DFT results

## film of trigonal beryllium fluoride (10-10) on rhombohedral IGZO(11-20)
r²SCAN+rVV10 results
separation work: 1.17 J m-2
closest atomic contact across the interface: 1.58 Å
interface dipole (ID): 1.55 eV

## Fm-3m HfO2(110) on Pca21 ZrO2(110)
r²SCAN+rVV10 with HSE06 band edges results
VBO (HfO<sub>2</sub> − ZrO<sub>2</sub>): 0.514 eV
CBO (HfO<sub>2</sub> − ZrO<sub>2</sub>): 0.445 eV

## In<sub>0.5625</sub>Al<sub>0.375</sub>Ga<sub>0.0625</sub>As/GaAs<sub>1−x</sub>Sb<sub>x</sub> (x = 0.9375) interface on a (110) InP substrate
HSE06 + SOC results
CBO (GaAs<sub>0.0625</sub>Sb<sub>0.9375</sub> − In<sub>0.5625</sub>Al<sub>0.375</sub>Ga<sub>0.0625</sub>As): 0.297 eV
VBO (In<sub>0.5625</sub>Al<sub>0.375</sub>Ga<sub>0.0625</sub>As − GaAs<sub>0.0625</sub>Sb<sub>0.9375</sub>): -1.05 eV
calculated band gap E<sub>g</sub> of In<sub>0.5625</sub>Al<sub>0.375</sub>Ga<sub>0.0625</sub>As: 1.18 eV
calculated band gap E<sub>g</sub> of GaAs<sub>0.0625</sub>Sb<sub>0.9375</sub>: 0.428 eV

## gallium nitride/In<sub>0.0625</sub>Al<sub>0.6875</sub>Ga<sub>0.25</sub>N interface on a (0001) GaN substrate
HSE06 + SOC results
CBO (In<sub>0.0625</sub>Al<sub>0.6875</sub>Ga<sub>0.25</sub>N − GaN): 0.610 eV
calculated band gap E<sub>g</sub> of GaN: 3.22 eV
calculated band gap E<sub>g</sub> of In<sub>0.0625</sub>Al<sub>0.6875</sub>Ga<sub>0.25</sub>N: 4.21 eV

## cubic calcium oxide (100)/monoclinic magnesium tungstate (11-1) interface, coincidence cell 2
r²SCAN+rVV10 with HSE06 band edges results
VBO (CaO − MgWO<sub>4</sub>): 1.11 eV
CBO (CaO − MgWO<sub>4</sub>): 1.60 eV

## calcium–zirconia interface
DFT-r2SCAN results
remark: a learned potential made the glass; this method failed a lab check: effective work function on HfO₂
Φ<sub>m</sub>,eff: 3.55 eV

## Mg<sub>2</sub>Ta<sub>2</sub>O<sub>7</sub>/4H-SiC interface
dielectric-dependent PBE0 results
remark: a learned potential made the glass
calculated E<sub>g</sub> (insulator): 6.29 eV

## orthorhombic zirconium monosilicide (010) on cubic zinc sulfide (110), coincidence cell 2
r²SCAN+rVV10 with HSE06 band edges results
remark: this method failed a lab check: a barrier's change between two metals on one substrate
n-type barrier height: 1.75 eV
p-type barrier height: 1.66 eV

## film of WC-type zirconium monotelluride (10-10) on cubic zinc sulfide (110), coincidence cell 2
r²SCAN+rVV10 results
remark: this method failed a lab check: work of separation
separation work: 0.362 J m-2

## film of B1 potassium fluoride (100) on orthorhombic barium iodide (100)
r²SCAN+rVV10 results
separation work: 0.133 J m-2
closest atomic contact across the interface: 3.30 Å
interface dipole (ID): -0.766 eV

## interface between gold and indium phosphide (110)
r²SCAN with HSE06 band edges results
remark: this method failed a lab check: a barrier's change between two contacts on one III–V crystal; this method failed a lab check: a barrier's change between two nitrides or other such compounds on Si or Ge
n-type barrier height: 0.528 eV
p-type barrier height: 0.808 eV
experimental value: Au on InP: Schottky barrier for electrons 0.52 eV (298 K, vacuum-cleaved surface, photoresponse), Schottky barrier for holes 0.77 eV ((100) face, 300 K, p-type, chemically etched surface, photoresponse)

## Pm-3m NbIr3(110) on Pnma MoO3(100)
r²SCAN+rVV10 results
closest atomic contact across the interface: 1.85 Å
interface dipole (ID): -2.59 eV